First-principles data

Compound  Space group  System  Functional  Remark  Result
baddeleyite-type hafnium oxide  -  fluorine–hydrogen defect pair (F_O–H_i), charge +1, spin 1/2, on the O site with 3 Hf at a mean 2.08 Å, about C1 symmetry, nucleus: Hf with 7 O at 2.03 to 2.29 Å, 3.53 Å from the atom with the most spin  r2SCAN on HSE06 geometries  hardly checked against measurements for such a metal; this charge is never the stable one; the orbital term is left out, and may be large; the isotropic part lacks core polarization  isotropic hyperfine coupling constant of ¹⁷⁷Hf 11.7 MHz; ¹⁷⁷Hf dipolar HFC A_dip (A∥ = A_iso + 2A_dip) -0.40 MHz
2H-tungsten disulfide  -  missing sulfur atom, 2H polytype, at the measured lattice, charge 0, atom: S with 3 W at 2.37 Å, 3.2 Å from the defect  DFT (r2SCAN)  the vacancy's electrons may be shared out unevenly  ground-state Bader charge of S -0.69 e; Δq_Bader(S) relative to the pristine bulk -0.01 e
tetragonal Ru-Al compound Ru2Al3  I4/mmm  magnesium dopant on an aluminum site, Al site, Wyckoff 4e  LAK + defect scattering theory  not checked against measurements  average residual resistivity per at.% over crystal directions, dilute limit 4.52 μΩ cm per at.%
the gas-phase reaction RuHI2 → RuI + HI  -  -  ωB97M(2)//PBE0-D3(BJ)  not checked against measurements; spin-orbit coupling is treated only roughly  ΔH_rxn at 298 K 212.4 kJ mol⁻¹
amorphous multicomponent oxide with In, Ga and Zn cations in a mole ratio of 1:2:1  -  In atom (with a share of the trapped electrons; neighbours O at 2.14, 2.19, 2.41 and 2.44 Å; nearest metal Ga at 2.98 Å; 1.62 Å from the defect) at an O vacancy (charge 0; the missing O was bonded to 1 In and 2 Ga; nearest metals In at 1.6 Å, Ga at 1.7 Å, Ga at 2.9 Å, In at 3.1 Å and Zn at 3.4 Å)  HSE06 ΔSCF on r2SCAN geometries  not checked against measurements; a learned potential made the glass; includes a lasting rearrangement of the glass  XPS chemical shift ΔE_b of the In 3d level relative to its mean in the defect-free film -0.64 eV
B + K system (two neutral atoms in free space)  -  head-on impact, CM-frame energies, lowest electronic state obtained  scalar-relativistic LDA  not checked against measurements  turning-point distance for a collision energy of 1000 eV 0.2984 Å; turning-point distance for a collision energy of 3000 eV 0.1715 Å
gaseous SiH2(NCO)  -  name: dihydrido(isocyanato)silicon  ωB97X-D3(BJ)  -  ZPVE 0.797 eV; lowest harmonic frequency 46 1/cm; highest normal-mode frequency (harmonic) 2398 1/cm
amorphous InGaZnO4 (cooled at 3 K/ps)  -  In atom (neighbours O at 2.07, 2.08, 2.15, 2.19 and 2.30 Å; nearest metal Ga at 3.04 Å; 4.04 Å from the defect) at an O vacancy (charge +1; the missing O was bonded to 1 In, 1 Ga and 1 Zn; nearest metals Ga at 1.9 Å, In at 2.1 Å, Zn at 2.2 Å, Ga at 3.6 Å and Ga at 3.7 Å)  LAK on r2SCAN geometries  not checked against measurements; a learned potential made the glass; the isotropic part lacks core polarization; this form is never the stable one in HSE06  ¹¹⁵In isotropic hyperfine coupling constant 35.0 MHz; ¹¹⁵In hyperfine coupling tensor principal component (smallest in magnitude) 34.6 MHz; second-strongest principal hyperfine coupling to the indium-115 nucleus 34.9 MHz; principal ¹¹⁵In hyperfine coupling constant of greatest magnitude 35.4 MHz
amorphous In-Ga-Zn oxide (In:Ga:Zn = 4:2:3)  -  Zn atom (bonded to 4 O; 2.66 Å from the defect) at interstitial H (charge -1; as a hydroxyl; nearest metals Zn at 2.7 Å, Ga at 2.7 Å, Zn at 2.7 Å, In at 2.8 Å and In at 3.0 Å)  HSE06 on r2SCAN geometries  such values missed their lab check; a learned potential made the glass; metals trap two of the electrons, and in HSE06 such forms are almost never as stable as charge +1; includes a lasting rearrangement of the glass  ⁶⁷Zn quadrupole coupling C_Q (eQV_zz/h) 26.0 MHz
dissociative electron ionisation of an isolated LuI3 molecule into LuI2⁺, atomic iodine and 2 outgoing electrons  -  -  PBE0-D3(BJ)//ωB97X-D3(BJ)  not checked against measurements  thermochemical onset at 0 K 10.53 eV
amorphous Al2O3 with 7.2 OH/nm²  -  MoCl5 adsorbed on a full inhibitor layer of isopropanol (bound by iPrOH + OH* → C3H7O* + H2O; 3.6 per nm²), less one molecule per cell,, 1.11 nm² supercell  transition-state theory on rev-vdW-DF2//r2SCAN+rVV10  not checked against measurements; one patch of a glass that a learned potential made; the slab has a lower form; with estimated vibrations  log10 k_des (k_des in s⁻¹) for desorption of the intact molecule at 250 °C 12.7
polar orthorhombic (Pca21) HfO2 with Mg on 3.12% of the cation sites and compensating vacancies on 1.56% of the O sites  -  clamped to the polar phase's (111) plane at -1% biaxial strain, in its own lowest orientation, one quasi-random Hf31MgO63 cell  DFT (PBEsol)  not checked against measurements  minimum pseudocubic lattice parameter 5.004 Å; intermediate pseudocubic lattice constant 5.035 Å; maximum pseudocubic lattice parameter 5.199 Å
fcc Cu(100) under a thin melt-quenched SiO2 layer deposited with about 4 extra O atoms per nm²  -  areal atomic density of layer 42 nm⁻², 2 samples averaged, 102 Å² periodic surface cell  r2SCAN + Boltzmann transport  this method missed its lab check; a learned potential made the layer  diffuse scattering fraction 1 - p (0 for specular scattering) 0.475; surface-scattering contribution to the resistivity–thickness product per surface, thick-film limit 5.42 μΩ cm nm
SiH3Cl* → SiH3* + Cl* on Si-terminated TiSi(210) (b < c < a)  -  -  r2SCAN+rVV10//rev-vdW-DF2  the same calculation in rev-vdW-DF2 missed its lab check  activation barrier relative to the adsorbed reactant 0.06 eV; transition-state energy referenced to the vapor-phase reactant -1.41 eV
SiH2F(a) → SiHF(a) + H(a) on the Si-terminated (112) face of the tetragonal polymorph of WSi2  -  -  rev-vdW-DF2  not checked against measurements; the surface itself rearranges  ΔE_rxn (species adsorbed separately) -0.39 eV
Pbcn ZrO2 (110) slab in vacuum (3 cation layers)  -  indices defined for lattice constants 5.0, 5.6, 5.2 Å, nothing adsorbed  one-shot HSE06 on r2SCAN+rVV10 orbitals and geometries  not checked against measurements  ΔE_bulk of the parent phase relative to the m-phase (P21/c) 108.6 meV per cation